[DFT-r2SCAN] TaPd₂Pt₄ (No. 12): intensity reflection coefficient at 450 nm = 61 %, intensity reflection coefficient at 550 nm = 59 %, intensity reflection coefficient at 633 nm = 62 %, intensity reflection coefficient at 650 nm = 63 %
[DFT-r2SCAN] AuSn (No. 225): intensity reflection coefficient at 450 nm = 86 %, intensity reflection coefficient at 550 nm = 85 %, intensity reflection coefficient at 633 nm = 78 %, intensity reflection coefficient at 650 nm = 77 %
[DFT-r2SCAN] Zr₃Ta₂C₅ (No. 166): intensity reflection coefficient at 450 nm = 38 %, intensity reflection coefficient at 550 nm = 31 %, intensity reflection coefficient at 633 nm = 27 %, intensity reflection coefficient at 650 nm = 27 %
[DFT-r2SCAN] MgRh₃Ga₂ (No. 191): intensity reflection coefficient at 450 nm = 58 %, intensity reflection coefficient at 550 nm = 64 %, intensity reflection coefficient at 633 nm = 64 %, intensity reflection coefficient at 650 nm = 64 %
[DFT-r2SCAN] NbCuGaAl (No. 47): intensity reflection coefficient at 450 nm = 45 %, intensity reflection coefficient at 550 nm = 45 %, intensity reflection coefficient at 633 nm = 45 %, intensity reflection coefficient at 650 nm = 45 %
[r2SCAN+rVV10] Sr₂AgAs (No. 38): intensity reflection coefficient at 450 nm = 35 %, intensity reflection coefficient at 550 nm = 39 %, intensity reflection coefficient at 633 nm = 43 %, intensity reflection coefficient at 650 nm = 41 %
[DFT-r2SCAN] RhPd₃Sn₄ (No. 6): intensity reflection coefficient at 450 nm = 52 %, intensity reflection coefficient at 550 nm = 55 %, intensity reflection coefficient at 633 nm = 56 %, intensity reflection coefficient at 650 nm = 56 %
[DFT-r2SCAN] YNiAl (No. 62): intensity reflection coefficient at 450 nm = 53 %, intensity reflection coefficient at 550 nm = 56 %, intensity reflection coefficient at 633 nm = 58 %, intensity reflection coefficient at 650 nm = 57 %
[DFT-r2SCAN] Sc2Rh2In3 (C2/m): intensity reflection coefficient at 450 nm = 48 %, intensity reflection coefficient at 550 nm = 47 %, intensity reflection coefficient at 633 nm = 46 %, intensity reflection coefficient at 650 nm = 47 %
[DFT-r2SCAN] Sr₂Au₃Ga₂ (No. 63): intensity reflection coefficient at 450 nm = 51 %, intensity reflection coefficient at 550 nm = 52 %, intensity reflection coefficient at 633 nm = 56 %, intensity reflection coefficient at 650 nm = 57 %
[r2SCAN+rVV10] La₄Sb₂N₂Se (No. 12): intensity reflection coefficient at 450 nm = 34 %, intensity reflection coefficient at 550 nm = 32 %, intensity reflection coefficient at 633 nm = 29 %, intensity reflection coefficient at 650 nm = 29 %
[DFT-r2SCAN] YAuIn (No. 194): intensity reflection coefficient at 450 nm = 59 %, intensity reflection coefficient at 550 nm = 62 %, intensity reflection coefficient at 633 nm = 63 %, intensity reflection coefficient at 650 nm = 62 %
[DFT-r2SCAN] GdN (Fm-3m): intensity reflection coefficient at 450 nm = 25 %, intensity reflection coefficient at 550 nm = 27 %, intensity reflection coefficient at 633 nm = 28 %, intensity reflection coefficient at 650 nm = 28 %
[DFT-r2SCAN] Ag3Au4In2 (C2/m): intensity reflection coefficient at 450 nm = 66 %, intensity reflection coefficient at 550 nm = 75 %, intensity reflection coefficient at 633 nm = 80 %, intensity reflection coefficient at 650 nm = 80 %
[DFT-r2SCAN] YCu₂Zn₅ (No. 71): intensity reflection coefficient at 450 nm = 55 %, intensity reflection coefficient at 550 nm = 68 %, intensity reflection coefficient at 633 nm = 75 %, intensity reflection coefficient at 650 nm = 76 %
[r2SCAN+rVV10] Fr2TlAgI6 (Fm-3m): intensity reflection coefficient at 450 nm = 13 %, intensity reflection coefficient at 550 nm = 11 %, intensity reflection coefficient at 633 nm = 9 %, intensity reflection coefficient at 650 nm = 9 %
[DFT-r2SCAN] PaCu₂Sn (No. 194): intensity reflection coefficient at 450 nm = 46 %, intensity reflection coefficient at 550 nm = 47 %, intensity reflection coefficient at 633 nm = 53 %, intensity reflection coefficient at 650 nm = 53 %
[DFT-r2SCAN] FeCo₅ (No. 164): intensity reflection coefficient at 450 nm = 53 %, intensity reflection coefficient at 550 nm = 49 %, intensity reflection coefficient at 633 nm = 51 %, intensity reflection coefficient at 650 nm = 52 %
[DFT-r2SCAN] Ca₄SiP (No. 123): intensity reflection coefficient at 450 nm = 30 %, intensity reflection coefficient at 550 nm = 29 %, intensity reflection coefficient at 633 nm = 27 %, intensity reflection coefficient at 650 nm = 27 %
[DFT-r2SCAN] RhPdSb₄ (No. 14): intensity reflection coefficient at 450 nm = 58 %, intensity reflection coefficient at 550 nm = 61 %, intensity reflection coefficient at 633 nm = 59 %, intensity reflection coefficient at 650 nm = 59 %
[DFT-r2SCAN] PdPtAgSn (No. 216): intensity reflection coefficient at 450 nm = 30 %, intensity reflection coefficient at 550 nm = 50 %, intensity reflection coefficient at 633 nm = 59 %, intensity reflection coefficient at 650 nm = 61 %
[DFT-r2SCAN] YNiCu₂Ga₄ (No. 166): intensity reflection coefficient at 450 nm = 53 %, intensity reflection coefficient at 550 nm = 52 %, intensity reflection coefficient at 633 nm = 48 %, intensity reflection coefficient at 650 nm = 48 %
[DFT-r2SCAN] Au₄InGa₂ (No. 166): intensity reflection coefficient at 450 nm = 81 %, intensity reflection coefficient at 550 nm = 79 %, intensity reflection coefficient at 633 nm = 80 %, intensity reflection coefficient at 650 nm = 80 %
[DFT-r2SCAN] YMg10Ag2 (Fmmm): intensity reflection coefficient at 450 nm = 75 %, intensity reflection coefficient at 550 nm = 71 %, intensity reflection coefficient at 633 nm = 69 %, intensity reflection coefficient at 650 nm = 69 %